formula	space group	system	theory	remark	result
Al$_8$SbAs$_7$	F$\bar{4}$3m, no. 216	$\mathrm{Cl_{i}}$ center, an ordered alloy	DD-RSH-CAM	a lower state may be missing; this method missed its lab check	most positive thermodynamically stable charge state 1 e; lowest stable charge state -1 e
galena (PbS)	Fm-3m	Al on Pb's site	HSE06 hybrid DFT	this method missed its lab check	most positive thermodynamically stable charge state 1 e; lowest stable charge state 0.00 e
rhombohedral Bi$_2$Te$_3$	-	$\mathrm{Ge_{Te}}$ center, on the 6c site with 3 Bi + 2 Te neighbours at a mean 3.36 Å	HSE06 hybrid DFT	a further charge may be stable; this method missed its lab check	most positive thermodynamically stable charge state 4 e; lowest stable charge state -2 e
zinc-blende AlP	F$\bar{4}$3m, no. 216	$\mathrm{Pd_{i}}$ center	DD-RSH-CAM	a lower state may be missing; a further charge may be stable; a charge may not be stable; this method missed its lab check	most positive thermodynamically stable charge state 2 e
rhombohedral BaTiO$_3$	R3m, no. 160	$\mathrm{Si_{Ba}}$ center	DD-RSH-CAM	-	most positive thermodynamically stable charge state 2 e; lowest stable charge state -1 e
luzonite Ga$_3$AlAs$_4$	P$\bar{4}$3m, no. 215	$\mathrm{Nb_{Ga}}$ center, an ordered alloy	r²SCAN with HSE06 band edges	a charge may not be stable	most positive thermodynamically stable charge state 2 e
gallium aluminum phosphide (GaAl$_3$P$_4$)	P$\bar{4}$3m, no. 215	$\mathrm{K_{Ga}}$ center, an ordered alloy	HSE06 hybrid DFT	a further charge may be stable	most positive thermodynamically stable charge state 1 e; lowest stable charge state -2 e
Pb2ZrTiO6	R3m	Pd on Pb's site, on the 3a site with 9 O neighbours at a mean 2.77 Å	HSE06 hybrid DFT	a lower state may be missing	most positive thermodynamically stable charge state 2 e; lowest stable charge state -2 e